Within DFT-HSE06, an In-on-S antisite in CuAu-ordered CuInS2 [P-4m2] is found to have a transition level above valence band (+1/0) of 0.83 eV, a transition level below conduction band (+1/0) of 0.41 eV, a transition level above valence band (0/-1) of 1.23 eV and a transition level below conduction band (0/-1) of 0.01 eV. Within DFT-r2SCAN, CrIr8 [I4/mmm] is found to have a quadrupole coupling size (Cr) of 0.180 MHz. Within DFT-r2SCAN, a neutral Sr vacancy in SrMgPd [Pnma] (Sr-rich) (remark: ends as Mg on Sr's site beside a vacancy of Mg) is found to have a defect formation energy of 1.83 eV. Within r2SCAN+U, BaCoOsO6 [P312] is found to have a field gradient Vzz (Os) of -24.8 ×10²¹ V/m², a field gradient's asymmetry (Os) of 0.07, a quadrupole coupling size (Os) of 516 MHz and a highest NQR line (Os) of 258 MHz. NiAu2Sn2 [I41/amd] was studied in DFT-r2SCAN, where its field gradient Vzz (Au) equals 6.06 ×10²¹ V/m² and its field gradient's asymmetry (Au) equals 0.81. Within DFT-r2SCAN, Ca2BiSbO6 [R3] is found to have a rms displacement at 298 K (Ca, c) of 0.091 Å, a rms displacement at 298 K (Ca, perpendicular to c) of 0.081 Å, a rms displacement at 298 K (Bi, c) of 0.075 Å, a rms displacement at 298 K (Bi, perpendicular to c) of 0.076 Å, a rms displacement at 298 K (Sb, c) of 0.065 Å and a rms displacement at 298 K (Sb, perpendicular to c) of 0.060 Å. Within r2SCAN with HSE06 band edges, Nb on W's site in Ag6W3O8(TeO3)4 [C2/c] (site 8f at 0.16 0.31 0.34, in equilibrium with the phases into which the crystal would decompose) (remark: further charges may be stable) is found to have a formation energy with Fermi level in mid gap of 0.05 eV. La(CO3)(OH) [P212121] was studied in DFT-r2SCAN, where its rms displacement at 298 K (La, a) equals 0.073 Å, its rms displacement at 298 K (La, b) equals 0.077 Å, its rms displacement at 298 K (La, c) equals 0.085 Å, its rms displacement at 298 K (H, a) equals 0.218 Å, its rms displacement at 298 K (H, b) equals 0.177 Å and its rms displacement at 298 K (H, c) equals 0.151 Å. The 193Ir Mössbauer spectrum of BaPdIrO6 [P312] was studied in DFT-r2SCAN, where its quadrupole splitting (Ir) equals 1.64 mm/s, its field gradient Vzz (Ir) equals 10.6 ×10²¹ V/m² and its field gradient's asymmetry (Ir) equals 0.00. CsCeHg2Br8 [P-1] was studied in r2SCAN+rVV10, where its quadrupole coupling size (Hg) equals 321 MHz and its highest NQR line (Hg) equals 164 MHz. Within r2SCAN+rVV10, Amm2 BaTiO3(100) on Pnma CaSnO3(010) is found to have an interface dipole of 2.11 eV. Within DFT-r2SCAN, Cu2Al2TeSe3 [C2] (remark: signs depend on the cell's orientation) is found to have a Pockels coefficient (r12) of -0.42 pm/V and a Pockels coefficient (r61) of -0.14 pm/V.